Q: What does MACE-MPA-0 (machine-learned potential) give for a neutral Ba vacancy in BaSnZnSb2 (Cc) (30-atom cell, from the pure elements)?
A: The formation enthalpy is 2.69 eV.

Q: What does r2SCAN+rVV10 give for a Pb atom occupying a Ge lattice site in BaMnGa$_2$Ge (P2/m) (substitution level 1/6) (remark: doubtful: the run may have ended in a false, metastable or unconverged electronic or spin state)?
A: The mean density of states in a window of roughly ±0.4 eV centred on E$_F$ is 0.463 states/eV per atom, the spin polarization near the Fermi level is 25.57 %, the net magnetic moment of the simulation cell (spin only) is 11.11 μB and the largest local magnetic moment (spin contribution) is 2.684 μB.

Task: estimate the LDA result for Mg$_2$Ir$_2$Al (Immm).
Answer: mean density of states in a window of roughly ±0.4 eV centred on E$_F$ 0.392 states/eV per atom

Q: What does PBEsol give for N substituting for O in Li6CoO4 (P42/nmc) (1 in 16)?
A: The net magnetic moment of the simulation cell (spin only) is 13 μB and the largest local magnetic moment (spin contribution) is 2.438 μB.

Q: What does mBEEF give for Hf$_5$MoSi$_4$ (P4/m)?
A: The volume per atom is 16.8 Å^3/atom.

Q: What does BEEF-vdW give for Sn substituting for V in VW2 (I4/mmm) (1 in 9)?
A: The substitutional energy is 2.41 eV.

Task: estimate the r2SCAN result for Sn substituting for P (next to 4 In) in In3Ga4P4As3 (R3m) (1 in 12) (remark: doubtful: the moment doesn't fit the electron count, so bands are partly filled on this k-mesh).
Answer: net magnetic moment of the simulation cell (spin only) 0.556 μB and largest local magnetic moment (spin contribution) 0.092 μB

Task: estimate the MACE-MPA-0+D3(BJ) (machine-learned potential) result for CdZn$_6$O$_7$ (C2).
Answer: bulk modulus B 129 GPa

Q: What does PBEsol give for a Lu atom occupying a Sc lattice site in ScCu$_6$Si$_2$ (P4/mmm) (substitution level 1/4)?
A: The mean density of states in a window of roughly ±0.4 eV centred on E$_F$ is 0.341 states/eV per atom.

Task: estimate the AM05 result for a P atom occupying an O lattice site (site 4 of 4) in YScTa$_2$O$_8$ (C2) (substitution level 1/16).
Answer: net magnetic moment of the simulation cell (spin only) 1 μB and largest local magnetic moment (spin contribution) 0.511 μB

Task: estimate the r2SCAN result for the (10$\bar{1}$0) facet of Ti$_2$PtAl$_3$ (P6$_3$/mmc) (film thickness 8.9 Å) (remark: doubtful: it includes the strain energy of another functional's geometry).
Answer: E$_{surf}$ 1.68 J/m²

Q: What does rev-vdW-DF2 give for a neutral La monovacancy in SrLaCoH$_6$ (F$\bar{4}$3m) (36-atom supercell) (remark: doubtful)?
A: The net magnetic moment of the simulation cell (spin only) is 0.001 μB.

Q: What does HSE06 give for a neutral B-on-Ga antisite (3-fold site) in GaB3N2P2 (Cm) (32-atom cell)?
A: The mean density of states in a window of roughly ±0.4 eV centred on E$_F$ is 0.101 states/eV per atom.

Task: estimate the r2SCAN+SOC result for a Ca atom occupying a Pd lattice site (site 3 of 3) in vysotskite (palladium(II) sulfide) (P4$_2$/m) (substitution level 1/16).
Answer: substitutional energy -2.61 eV

Task: estimate the HSE12s result for an Ir atom occupying a Fe lattice site in L12 Fe$_3$Pt (Pm$\bar{3}$m) (substitution level 1/24).
Answer: net magnetic moment of the simulation cell (spin only) 76.83 μB and largest local magnetic moment (spin contribution) 3.510 μB

Q: What does r2SCAN give for a (101) film of CuGa2Te4 (about 10 Å thick (on the ordered crystal's own axes), with S for the outermost Te)?
A: The mean density of states in a window of roughly ±0.2 eV centred on E$_F$ is 0.630 states/eV per atom.